The reaction O-H* + Hf(NMe2)4 → O-Hf(NMe2)3* + HNMe2 (Hf(NMe2)4 = tetrakis(dimethylamido)hafnium) at a full inhibitor layer of aniline (bound by aniline + OH* → C6H6N* + H2O; 2.3 per nm²) on hydroxylated monoclinic ZrO₂(1̄11) with 4.5 bridging OH nm⁻² (1.33 nm² cell, gas at 10 Pa) was studied in transition-state theory on rev-vdW-DF2//r2SCAN+rVV10 (remark: not checked against measurements; from a constrained structure, not a true saddle; the top may be a constrained point on the way into the layer; with estimated vibrations), where its Arrhenius activation energy of the reaction from the adsorbed state (250 °C) equals 0.38 eV, its log10 of the rate constant of the reaction from the adsorbed state in s⁻¹ (250 °C) equals 8.4, its log10 of the reverse rate constant in s⁻¹ (250 °C) equals 11.6 and its log10 of the reaction probability per collision (250 °C) equals -3.7.
The reaction O-H* + Ru(acac)3 → O-Ru(acac)2* + Hacac (Ru(acac)3 = tris(acetylacetonato)ruthenium) at a full inhibitor layer of acetic acid (bound by AcOH + OH* → C2H3O2* + H2O; 0.7 per nm²) on methylated amorphous SiO₂ as a model for SiOCH, with 2.8 Si–CH₃ nm⁻² and 1.4 OH nm⁻² (1.45 nm² cell, gas at 10 Pa) was studied in transition-state theory on optB88-vdW//r2SCAN+rVV10 (remark: not checked against measurements; crowded by its periodic images; one patch of a glass that a learned potential made; the slab may have a lower form; with estimated vibrations), where its Arrhenius activation energy of the reaction from the adsorbed state (250 °C) equals 2.37 eV and its log10 of the rate constant of the reaction from the adsorbed state in s⁻¹ (250 °C) equals -12.3.
The reaction [CH3S]* + HfCp(NMe2)3 → NMe2* + [CH3S]Hf(C5H5)(NMe2)2 (HfCp(NMe2)3 = (cyclopentadienyl)tris(dimethylamido)hafnium) at a full inhibitor layer of methanethiol (bound by MeSH + OH* → CH3S* + H2O; 3.3 per nm²) on non-crystalline HfO₂ with 6.7 surface OH groups per square nanometer (1.19 nm² cell, gas at 10 Pa) was studied in transition-state theory on ωB97M-V//r2SCAN+rVV10 (remark: not checked against measurements; from a constrained structure, not a true saddle; one patch of a glass that a learned potential made; the true top may be higher; with estimated vibrations), where its Arrhenius activation energy of the reaction from the adsorbed state (250 °C) equals 0.63 eV, its log10 of the rate constant of the reaction from the adsorbed state in s⁻¹ (250 °C) equals 2.0, its log10 of the reverse rate constant in s⁻¹ (250 °C) equals 6.8 and its log10 of the reaction probability per collision (250 °C) equals -7.0.
Within transition-state theory on rev-vdW-DF2//r2SCAN+rVV10, the reaction [CH2O]* + Mo(NtBu)2(NMe2)2 → NMe2* + [CH2O]Mo(NtBu)2(NMe2)* (Mo(NtBu)2(NMe2)2 = bis(tert-butylimido)bis(dimethylamido)molybdenum) at a full inhibitor layer of trimethoxy(propyl)silane (bound by Si(nPr)(OMe)3 → SiC5H13O2* + CH2O* + ½ H2; 2.0 per nm²), less one molecule per cell, on bare (110) face of molybdenum (1.54 nm² cell, gas at 10 Pa) (remark: not checked against measurements; with estimated vibrations) is found to have a Arrhenius activation energy of the reaction from the adsorbed state (250 °C) of 1.04 eV, a log10 of the rate constant of the reaction from the adsorbed state in s⁻¹ (250 °C) of -0.5, a log10 of the reverse rate constant in s⁻¹ (250 °C) of 3.5 and a log10 of the forward rate per site in s⁻¹, ignoring the reverse reaction (250 °C) of -7.1.
Within transition-state theory on rev-vdW-DF2//r2SCAN+rVV10, the reaction Mo(CO)6 → Mo(CO)5* + CO at a full inhibitor layer of 1,3-dimethylimidazol-2-ylidene (bound by IMe → IMe*; 0.9 per nm²) on non-crystalline Al₂O₃ with 7.2 surface OH groups per square nanometer (1.11 nm² cell, gas at 10 Pa) (remark: not checked against measurements; one patch of a glass that a learned potential made; the slab has a lower form; with estimated vibrations) is found to have a Arrhenius activation energy of the reaction from the adsorbed state (250 °C) of 1.08 eV, a log10 of the rate constant of the reaction from the adsorbed state in s⁻¹ (250 °C) of 2.2, a log10 of the reverse rate constant in s⁻¹ (250 °C) of 7.0 and a log10 of the reaction probability per collision (250 °C) of -8.7.
Within transition-state theory on rev-vdW-DF2//r2SCAN+rVV10, the reaction Ru(tmm)(CO)3 → C7H5O3Ru* + H* (by C-H scission; Ru(tmm)(CO)3 = tricarbonyl(trimethylenemethane)ruthenium) at a full inhibitor layer of acetic acid (bound by AcOH → C2H3O2* + ½ H2; 7.6 per nm²), less one molecule per cell, on bare (0001) face of ruthenium (1.57 nm² cell, gas at 10 Pa) (remark: not checked against measurements; with estimated vibrations) is found to have a Arrhenius activation energy of the reaction from the adsorbed state (250 °C) of 2.00 eV, a log10 of the rate constant of the reaction from the adsorbed state in s⁻¹ (250 °C) of -6.8, a log10 of the reverse rate constant in s⁻¹ (250 °C) of 8.9 and a log10 of the reaction probability per collision (250 °C) of -22.4.
The reaction O-H* + Ru(EtCp)(dmpd) → O-Ru(EtCp)* + Hdmpd (Ru(EtCp)(dmpd) = (2,4-dimethylpentadienyl)(ethylcyclopentadienyl)ruthenium) on β-Si3N4(0001) with 6.0 OH and 6.0 NH per nm² (1.50 nm² cell, gas at 10 Pa) was studied in transition-state theory on HSE06-D3(BJ)//r2SCAN+rVV10 (remark: r2SCAN+rVV10 missed its lab check on sticking probabilities; the slab has a lower form), where its Arrhenius activation energy of the reaction from the adsorbed state (250 °C) equals 1.18 eV, its log10 of the rate constant of the reaction from the adsorbed state in s⁻¹ (250 °C) equals 1.2, its log10 of the reverse rate constant in s⁻¹ (250 °C) equals 9.7 and its log10 of the reaction probability per collision (250 °C) equals -9.5.
The reaction Hf(NEtMe)4 → C12H31HfN4* + H* (by C-H scission; Hf(NEtMe)4 = tetrakis(ethylmethylamido)hafnium) at a full inhibitor layer of butanethiol (bound by BuSH → C4H9* + S* + ½ H2; 2.7 per nm²) on bare (110) face of tungsten (1.48 nm² cell, gas at 10 Pa) was studied in transition-state theory on optB88-vdW//r2SCAN+rVV10 (remark: not checked against measurements; its electronic state is in doubt; the inhibitors move aside, over an unknown barrier; with estimated vibrations), where its Arrhenius activation energy of the reaction from the adsorbed state (250 °C) equals 0.84 eV and its log10 of the rate constant of the reaction from the adsorbed state in s⁻¹ (250 °C) equals 1.3.
Within transition-state theory on rev-vdW-DF2//r2SCAN+rVV10, the reaction HfCl4 → HfCl3* + Cl* at a full inhibitor layer of bis(dimethylamino)dimethylsilane (bound by SiMe2(NMe2)2 → SiC4H12N* + C2H6N*; 1.3 per nm²) on bare C54 TiSi₂(001) surface (1.57 nm² cell, gas at 10 Pa) (remark: not checked against measurements; from a constrained structure, not a true saddle; other bonds change too; the rate leaves out the wait in a deeper state, so may be far too fast; the slab has a lower form; the top may be a constrained point on the way into the layer; with estimated vibrations) is found to have a Arrhenius activation energy of the reaction from the adsorbed state (250 °C) of 0.20 eV, a log10 of the rate constant of the reaction from the adsorbed state in s⁻¹ (250 °C) of 11.6, a log10 of the reverse rate constant in s⁻¹ (250 °C) of -12.9 and a log10 of the reaction probability per collision (250 °C) of -4.1.
The reaction RuCp2 → C10H9Ru* + H* (by C-H scission, on the surface's metal atoms; RuCp2 = bis(cyclopentadienyl)ruthenium) at a full inhibitor layer of butanethiol (bound by BuSH → C4H9S* + ½ H2; 5.6 per nm²), less one molecule per cell, on clean TiN (100) facet (1.78 nm² cell, gas at 10 Pa) was studied in transition-state theory on optB88-vdW//r2SCAN+rVV10 (remark: not checked against measurements; from a constrained structure, not a true saddle; the reference layer relaxed to a lower form; with estimated vibrations), where its Arrhenius activation energy of the reaction from the adsorbed state (250 °C) equals 4.11 eV, its log10 of the rate constant of the reaction from the adsorbed state in s⁻¹ (250 °C) equals -26.8 and its log10 of the reaction probability per collision (250 °C) equals -37.8.
The reaction N-H* + HfCpCl3 → N-Hf(C5H5)Cl2* + HCl (HfCpCl3 = trichloro(cyclopentadienyl)hafnium) on AlN(0001), with NH2 on three in four of the top Al atoms and NH3 on the rest (1.00 nm² cell, gas at 10 Pa) was studied in transition-state theory on optB88-vdW//r2SCAN+rVV10 (remark: r2SCAN+rVV10 missed its lab check on sticking probabilities; the polar slab has an unscreened field), where its Arrhenius activation energy of the reaction from the adsorbed state (250 °C) equals 1.10 eV, its log10 of the rate constant of the reaction from the adsorbed state in s⁻¹ (250 °C) equals -0.1 and its log10 of the reaction probability per collision (250 °C) equals -11.3.
The reaction RuO4 → RuO3* + O* at a full inhibitor layer of acetic acid (bound by AcOH → C2H3O2* + ½ H2; 6.7 per nm²), less one molecule per cell, on bare (111) face of copper (1.48 nm² cell, gas at 10 Pa) was studied in transition-state theory on r2SCAN+rVV10 (remark: not checked against measurements; the inhibitors move aside, over an unknown barrier; with estimated vibrations), where its Arrhenius activation energy of the reaction from the adsorbed state (250 °C) equals 0.81 eV, its log10 of the prefactor of the reaction from the adsorbed state in s⁻¹ (250 °C) equals 13.2, its log10 of the rate constant of the reaction from the adsorbed state in s⁻¹ (250 °C) equals 5.3, its log10 of the reverse rate constant in s⁻¹ (250 °C) equals 11.0 and its log10 of the forward rate per site in s⁻¹, ignoring the reverse reaction (250 °C) equals 4.2.
Within transition-state theory on r2SCAN+rVV10, the reaction O-H* + HfCl4 → O-HfCl3* + HCl at a full inhibitor layer of (dimethylamino)trimethylsilane (bound by SiMe3(NMe2) + H* → SiC3H9* + C2H7N; 2.5 per nm²) on OH-terminated disordered RuO₂ layer on Ru(0001) at 3.8 OH/nm², modelling native ruthenium oxide (1.57 nm² cell, gas at 10 Pa) (remark: not checked against measurements; from a constrained structure, not a true saddle; one patch of a glass that a learned potential made; other bonds change too; the inhibitors move aside, over an unknown barrier; the top may be a constrained point on the way into the layer; with estimated vibrations) is found to have a Arrhenius activation energy of the reaction from the adsorbed state (250 °C) of 0.66 eV, a log10 of the prefactor of the reaction from the adsorbed state in s⁻¹ (250 °C) of 12.1, a log10 of the rate constant of the reaction from the adsorbed state in s⁻¹ (250 °C) of 5.7 and a log10 of the reaction probability per collision (250 °C) of -7.6.
The reaction B2H6 → B2H5* + H* on pristine Si₀.₅Ge₀.₅(100) with tilted dimers in a p(2×2) arrangement (1.22 nm² cell, gas at 10 Pa) was studied in transition-state theory on HSE06-D3(BJ)//r2SCAN+rVV10 (remark: r2SCAN+rVV10 missed its lab check on sticking probabilities; a lower path may exist; one random arrangement of the alloy; other bonds change too), where its Arrhenius activation energy of the reaction from the adsorbed state (250 °C) equals 0.14 eV, its log10 of the rate constant of the reaction from the adsorbed state in s⁻¹ (250 °C) equals 10.3, its log10 of the reverse rate constant in s⁻¹ (250 °C) equals 1.8 and its log10 of the forward rate per site in s⁻¹, ignoring the reverse reaction (250 °C) equals 3.6.
Within transition-state theory on HSE06-D3(BJ)//r2SCAN+rVV10, the reaction OH* + AcOH → OAc* + H2O (AcOH = acetic acid) on model native oxide of W: a-WO₃, 4.1 OH nm⁻² (1.46 nm² cell, gas at 10 Pa) (remark: r2SCAN+rVV10 missed its lab check on sticking probabilities; from a constrained structure, not a true saddle; one patch of a glass that a learned potential made; with estimated vibrations) is found to have a Arrhenius activation energy of the reaction from the adsorbed state (250 °C) of 1.09 eV, a log10 of the rate constant of the reaction from the adsorbed state in s⁻¹ (250 °C) of 3.5 and a log10 of the reaction probability per collision (250 °C) of -5.6.